DFT results

At the r2SCAN+rVV10 level, double-layer TiSe3 (remark: this method failed a lab check: work of separation) shows an energy per unit area required to separate the layers of 0.35 J m⁻².
At the r2SCAN+rVV10 level, Fm-3m Al(100) on I4/mmm NbGa3(001) shows a work per unit area to separate the interface into two free surfaces of 2.82 J m⁻², a smallest cross-interface atomic separation of 2.58 angstrom and a work function of Al minus that of NbGa3 of 0.00 eV.
According to r2SCAN+rVV10, Cmc21 MoP2(010) on P63/mmc Ti(10-11) has a work per unit area to separate the interface into two free surfaces of 4.43 J m⁻², a smallest cross-interface atomic separation of 2.36 angstrom and a work function of MoP2 minus that of Ti of 0.91 eV.
At the r2SCAN+rVV10 level, monoclinic Pt3Si(11-1) on a tetragonal indium(101) substrate shows a work per unit area to separate the interface into two free surfaces of 2.65 J m⁻², a smallest cross-interface atomic separation of 2.66 angstrom and a work function of Pt3Si minus that of In of 1.26 eV.
According to r2SCAN+rVV10, cubic cobalt disilicide (111) on a cubic hafnium carbide (100) substrate has a work per unit area to separate the interface into two free surfaces of 2.63 J m⁻², a smallest cross-interface atomic separation of 1.91 angstrom and a work function of CoSi2 minus that of HfC of 1.01 eV.
At the r2SCAN+rVV10 level, the silver(001)/Sr-terminated strontium hafnate (101) interface (remark: this method failed a lab check: a work of adhesion's change between two substrates) shows a reversible work per unit area to separate the interface into two free surfaces of 0.82 J m⁻², an adhesion energy Wad (capped at twice the metal's surface energy) of 0.82 J m⁻² and a Young contact angle θY of 112 degrees.
At the r2SCAN+rVV10 level, titanium disilicide (010) (Cmcm) on a monoclinic scandium niobate (010) substrate (remark: this method failed a lab check: work of separation) shows a work per unit area to separate the interface into two free surfaces of 2.12 J m⁻².
At the r2SCAN+rVV10 level, hexagonal niobium diselenide (0001) on a cubic gadolinium antimonide (100) substrate shows a work per unit area to separate the interface into two free surfaces of 0.77 J m⁻², a smallest cross-interface atomic separation of 3.01 angstrom and a work function of NbSe2 minus that of GdSb of 1.72 eV.
According to r2SCAN+rVV10, tetragonal Ti3Ge(100) on a cubic LuMg(100) substrate has a work per unit area to separate the interface into two free surfaces of 3.13 J m⁻², a smallest cross-interface atomic separation of 2.81 angstrom and a work function of Ti3Ge minus that of LuMg of 0.19 eV.
According to r2SCAN+rVV10, Pm-3m HfIr3(100) on I4/mmm Ba3In2O6(001) (remark: this method failed a lab check: work of separation) has a work per unit area to separate the interface into two free surfaces of 1.96 J m⁻².
At the r2SCAN+rVV10 level, tetragonal Y2BiO2(103) on a tetragonal hafnium silicate (110) substrate (remark: this method failed a lab check: work of separation) shows a work per unit area to separate the interface into two free surfaces of 1.11 J m⁻².
At the r2SCAN+rVV10 level, orthorhombic calcium chloride (110) on a rhombohedral KSmS2(10-14) substrate shows a work per unit area to separate the interface into two free surfaces of 0.58 J m⁻², a smallest cross-interface atomic separation of 2.85 angstrom and a potential step due to the interface dipole of 1.56 eV.
At the r2SCAN+rVV10 level, cubic LaCd(111) on a tetragonal Ti5Si4(001) substrate shows a work per unit area to separate the interface into two free surfaces of 2.48 J m⁻², a smallest cross-interface atomic separation of 2.58 angstrom and a work function of LaCd minus that of Ti5Si4 of -1.91 eV.
At the r2SCAN+rVV10 level, cubic lithium telluride (110) on a tetragonal copper indium diselenide (110) substrate shows a work per unit area to separate the interface into two free surfaces of 0.40 J m⁻², a smallest cross-interface atomic separation of 2.66 angstrom and a potential step due to the interface dipole of -0.67 eV.
According to r2SCAN+rVV10, cubic PaIr3(110) on a cubic ruthenium aluminide (110) substrate has a work per unit area to separate the interface into two free surfaces of 5.19 J m⁻², a smallest cross-interface atomic separation of 2.51 angstrom and a work function of PaIr3 minus that of RuAl of -0.28 eV.
According to r2SCAN+rVV10, orthorhombic lanthanum chromite (100) on a trigonal silicon nitride (10-10) substrate has a work per unit area to separate the interface into two free surfaces of 3.81 J m⁻², a smallest cross-interface atomic separation of 1.66 angstrom and a potential step due to the interface dipole of -3.41 eV.
At the r2SCAN+rVV10 level, hexagonal lanthanum(0001) on an orthorhombic Mg2PN3(100) substrate (remark: this method failed a lab check: work of separation) shows a work per unit area to separate the interface into two free surfaces of 1.59 J m⁻².
At the r2SCAN+rVV10 level, the niobium(110)/tungsten trioxide (001) interface (remark: this method failed its lab check) shows a reversible work per unit area to separate the interface into two free surfaces of 2.70 J m⁻², an adhesion energy Wad (capped at twice the metal's surface energy) of 2.70 J m⁻² and a Young contact angle θY of 85 degrees.
At the r2SCAN+rVV10 level, tetragonal thallium tetrafluoroaluminate (001) on a hexagonal aluminum nitride (11-20) substrate shows a work per unit area to separate the interface into two free surfaces of 0.42 J m⁻², a smallest cross-interface atomic separation of 2.56 angstrom and a potential step due to the interface dipole of -0.50 eV.
According to r2SCAN+rVV10, cubic palladium(100) on a tetragonal AgLaOS(102) substrate (remark: this method failed a lab check: work of separation) has a work per unit area to separate the interface into two free surfaces of 1.92 J m⁻².
At the r2SCAN+rVV10 level, cubic HoMg(100) on a tetragonal strontium hydride chloride (001) substrate (remark: this method failed a lab check: work of separation) shows a work per unit area to separate the interface into two free surfaces of 0.53 J m⁻².
According to r2SCAN+rVV10, tetragonal niobium arsenide (101) on a trigonal hafnium diselenide (0001) substrate (remark: this method failed a lab check: work of separation) has a work per unit area to separate the interface into two free surfaces of 0.56 J m⁻².
According to r2SCAN+rVV10, Fm-3m PbTe(110) on C2/m Y2Si2O7(010) has a work per unit area to separate the interface into two free surfaces of 0.81 J m⁻², a smallest cross-interface atomic separation of 2.32 angstrom and a potential step due to the interface dipole of 1.66 eV.
At the r2SCAN+rVV10 level, the copper(111)/rhodium silicide (001) interface shows a reversible work per unit area to separate the interface into two free surfaces of 2.85 J m⁻², an adhesion energy Wad (capped at twice the metal's surface energy) of 2.85 J m⁻², a Young contact angle θY of 57 degrees and an interlayer distance at the interface of 1.93 angstrom.